| Formula | Space group | Theory | Remark | Excess enthalpy over a mechanical mixture of P4mm Pd2Ni2GeTi and P4mm Pt2Ni2GeTi [meV atom⁻¹] |
|---|---|---|---|---|
| Ge2Ni4Pd3PtTi2 | #107 | optPBE-vdW | doubtful: it includes the strain energy of another functional's geometry | -20.59 |